Simulation summary

r²SCAN gives ScNi2Ge3 [I4/mmm] (face: (0 0 1), rich: Ge) a surface energy of the most stable (001) termination in the Ge-rich limit of 1.01 J/m^2 and a work function of the most stable (001) termination in the Ge-rich limit of 4.84 eV.